First-principles data

When Ta2TiMoSi4 (tantalum titanium molybdenum silicide) [Pmm2] (uniaxial strain ∥ [010]: +0.5%) is calculated with DFT-r2SCAN, the density of states N(E) averaged over approximately E_F ± 0.2 eV is 0.394 states/eV per atom, the energy relative to the unstrained structure is 0.287 meV atom⁻¹ and the uniaxial stress (tension positive) is 1.042 GPa.
When the Ag-Zn-In compound AgZnIn2 [R-3m] (+2.4% (0001) biaxial strain) is calculated with r²SCAN+rVV10+SOC, the density of states N(E) averaged over approximately E_F ± 0.2 eV is 0.311 states/eV per atom, the energy relative to the unstrained structure is 5.823 meV atom⁻¹ and the average of the two in-plane principal stresses (tension taken as positive) is 1.740 GPa.